{"formula": "2H-NbSe2", "sg": "P63/mmc, no. 194", "xc": "r2SCAN", "density [g/cm^3]": 5.91, "decomposition energy ΔEd (compound minus competing phases) [meV/atom]": -57, "E_coh per atom [eV per atom]": 4.84, "electronic DOS g(EF) [per eV per atom]": 0.29, "expt.": "density = 6.3 g/cm³ (2H)"}
{"formula": "Cu7Ge", "sg": "Fm-3m, no. 225", "xc": "r2SCAN", "density [g/cm^3]": 9.05, "decomposition energy ΔEd (compound minus competing phases) [meV/atom]": 11, "E_coh per atom [eV per atom]": 3.88, "electronic DOS g(EF) [per eV per atom]": 0.23}
{"formula": "In3Pt4Sr2", "sg": "Cmce, no. 64", "xc": "r2SCAN", "density [g/cm^3]": 11.11, "decomposition energy ΔEd (compound minus competing phases) [meV/atom]": 30, "E_coh per atom [eV per atom]": 4.53, "electronic DOS g(EF) [per eV per atom]": 0.38}
{"formula": "MgFeAl6Si2O18B2", "sg": "Pmc21, no. 26", "xc": "r²SCAN+U", "density [g/cm^3]": 3.07, "decomposition energy ΔEd (compound minus competing phases) [meV/atom]": 0}
{"formula": "CrGaO3", "sg": "R-3, no. 148", "xc": "r2SCAN", "density [g/cm^3]": 5.82, "decomposition energy ΔEd (compound minus competing phases) [meV/atom]": 19, "E_coh per atom [eV per atom]": 5.21}
{"formula": "PdTeSe", "sg": "P-3m1, no. 164", "xc": "rev-vdW-DF2", "density [g/cm^3]": 7.75, "decomposition energy ΔEd (compound minus competing phases) [meV/atom]": 25, "electronic DOS g(EF) [per eV per atom]": 0.47}
{"formula": "Y2LaTe4", "sg": "Cmcm, no. 63", "xc": "r²SCAN+rVV10", "density [g/cm^3]": 5.91, "decomposition energy ΔEd (compound minus competing phases) [meV/atom]": 17, "E_coh per atom [eV per atom]": 4.98, "electronic DOS g(EF) [per eV per atom]": 0.40}
{"formula": "Sc2CaTe4", "sg": "C2/m, no. 12", "xc": "r2SCAN", "density [g/cm^3]": 4.75, "decomposition energy ΔEd (compound minus competing phases) [meV/atom]": 4, "E_coh per atom [eV per atom]": 4.32}
{"formula": "Hf3CaN4", "sg": "Pm-3m, no. 221", "xc": "r2SCAN", "density [g/cm^3]": 10.93, "decomposition energy ΔEd (compound minus competing phases) [meV/atom]": 95, "E_coh per atom [eV per atom]": 6.82, "electronic DOS g(EF) [per eV per atom]": 0.18}
{"formula": "SnAuK", "sg": "C2/m, no. 12", "xc": "r2SCAN", "density [g/cm^3]": 6.47, "decomposition energy ΔEd (compound minus competing phases) [meV/atom]": 20, "E_coh per atom [eV per atom]": 2.85, "electronic DOS g(EF) [per eV per atom]": 0.34}
{"formula": "ZrMgN2", "sg": "I41/amd, no. 141", "xc": "r2SCAN", "density [g/cm^3]": 5.22, "decomposition energy ΔEd (compound minus competing phases) [meV/atom]": -111, "E_coh per atom [eV per atom]": 5.85}
{"formula": "D019 GaMn3", "sg": "P63/mmc, no. 194", "xc": "r2SCAN", "density [g/cm^3]": 6.70, "decomposition energy ΔEd (compound minus competing phases) [meV/atom]": 19, "E_coh per atom [eV per atom]": 3.28, "electronic DOS g(EF) [per eV per atom]": 0.59, "expt.": "GaMn3 (tetragonal, I4/mmm): density = 7184 kg/m³, or 7.184 g/cm³ (300 K, from X-ray cell)"}
{"formula": "Pb3NaO6", "sg": "R3, no. 146", "xc": "vdW-DF-cx", "density [g/cm^3]": 8.33, "decomposition energy ΔEd (compound minus competing phases) [meV/atom]": 12, "electronic DOS g(EF) [per eV per atom]": 0.20}
{"formula": "Ti3Ba3O8", "sg": "C2/m, no. 12", "xc": "r2SCAN", "density [g/cm^3]": 5.80, "decomposition energy ΔEd (compound minus competing phases) [meV/atom]": 29, "E_coh per atom [eV per atom]": 6.29, "electronic DOS g(EF) [per eV per atom]": 0.19}
{"formula": "Bi3Ba2", "sg": "Immm, no. 71", "xc": "PBEsol", "density [g/cm^3]": 7.98, "decomposition energy ΔEd (compound minus competing phases) [meV/atom]": -14, "electronic DOS g(EF) [per eV per atom]": 0.46}
{"formula": "PdHf2", "sg": "I4/mmm, no. 139", "xc": "r²SCAN+rVV10", "density [g/cm^3]": 13.47, "decomposition energy ΔEd (compound minus competing phases) [meV/atom]": -48, "E_coh per atom [eV per atom]": 6.46, "electronic DOS g(EF) [per eV per atom]": 0.56}
{"formula": "SnCdAsP", "sg": "I212121, no. 24", "xc": "r2SCAN", "density [g/cm^3]": 5.21, "decomposition energy ΔEd (compound minus competing phases) [meV/atom]": 4, "E_coh per atom [eV per atom]": 2.82}
{"formula": "NiY2P2", "sg": "P63/mmc, no. 194", "xc": "r2SCAN", "density [g/cm^3]": 5.19, "decomposition energy ΔEd (compound minus competing phases) [meV/atom]": 18, "E_coh per atom [eV per atom]": 5.47, "electronic DOS g(EF) [per eV per atom]": 0.31}
{"formula": "ZnCr3S6O24", "sg": "R3, no. 146", "xc": "r²SCAN+U", "density [g/cm^3]": 3.12, "decomposition energy ΔEd (compound minus competing phases) [meV/atom]": 18, "electronic DOS g(EF) [per eV per atom]": 0.20}
{"formula": "Bi2GaBa", "sg": "C2/m, no. 12", "xc": "r2SCAN", "density [g/cm^3]": 7.36, "E_coh per atom [eV per atom]": 2.89, "electronic DOS g(EF) [per eV per atom]": 0.473}
{"formula": "Ti5Be3", "sg": "P4/mmm", "xc": "r2SCAN", "density [g/cm^3]": 3.97, "decomposition energy ΔEd (compound minus competing phases) [meV/atom]": 56, "E_coh per atom [eV per atom]": 4.44, "electronic DOS g(EF) [per eV per atom]": 0.60}
{"formula": "ScNaS2", "sg": "R-3m, no. 166", "xc": "r2SCAN", "density [g/cm^3]": 2.73, "decomposition energy ΔEd (compound minus competing phases) [meV/atom]": -168, "E_coh per atom [eV per atom]": 4.77}
{"formula": "Mn2Te3O8", "sg": "C2/c, no. 15", "xc": "r²SCAN+U", "density [g/cm^3]": 4.99, "decomposition energy ΔEd (compound minus competing phases) [meV/atom]": -18}
{"formula": "Ta2Bi4O11", "sg": "P-1, no. 2", "xc": "r2SCAN", "density [g/cm^3]": 9.22, "decomposition energy ΔEd (compound minus competing phases) [meV/atom]": -2, "E_coh per atom [eV per atom]": 5.41, "expt.": "Ta2Bi4O11 (phase not stated): density = 9.306 g/cm³ (from XRD lattice parameters)"}
{"formula": "CdRb2O2", "sg": "Pbcn, no. 60", "xc": "r2SCAN", "density [g/cm^3]": 4.94, "decomposition energy ΔEd (compound minus competing phases) [meV/atom]": -23, "E_coh per atom [eV per atom]": 2.90}
{"formula": "Mg2Sr2Sb3", "sg": "C2/m, no. 12", "xc": "r²SCAN+rVV10", "density [g/cm^3]": 4.49, "decomposition energy ΔEd (compound minus competing phases) [meV/atom]": 15, "E_coh per atom [eV per atom]": 3.25}
{"formula": "MgNiGe", "sg": "Pnma", "xc": "r²SCAN+rVV10", "density [g/cm^3]": 5.81, "decomposition energy ΔEd (compound minus competing phases) [meV/atom]": -7, "E_coh per atom [eV per atom]": 3.96, "electronic DOS g(EF) [per eV per atom]": 0.39}
{"formula": "Pt5Ca", "sg": "P6/mmm, no. 191", "xc": "r2SCAN", "density [g/cm^3]": 15.49, "decomposition energy ΔEd (compound minus competing phases) [meV/atom]": -27, "E_coh per atom [eV per atom]": 5.65, "electronic DOS g(EF) [per eV per atom]": 0.53}
{"formula": "Zn2PtMn", "sg": "Pmmn, no. 59", "xc": "r2SCAN", "density [g/cm^3]": 11.14, "decomposition energy ΔEd (compound minus competing phases) [meV/atom]": -39, "E_coh per atom [eV per atom]": 3.46, "electronic DOS g(EF) [per eV per atom]": 0.28}
{"formula": "KAsO3", "sg": "P-1, no. 2", "xc": "r2SCAN", "density [g/cm^3]": 3.06, "decomposition energy ΔEd (compound minus competing phases) [meV/atom]": -18, "E_coh per atom [eV per atom]": 4.08}
{"formula": "ZrSc2O5", "sg": "Pnma, no. 62", "xc": "r2SCAN", "density [g/cm^3]": 5.18, "decomposition energy ΔEd (compound minus competing phases) [meV/atom]": 132, "E_coh per atom [eV per atom]": 7.18}
{"formula": "Ce2ZrO6", "sg": "P-3m1", "xc": "r²SCAN+rVV10", "density [g/cm^3]": 6.91, "decomposition energy ΔEd (compound minus competing phases) [meV/atom]": 42, "E_coh per atom [eV per atom]": 7.27}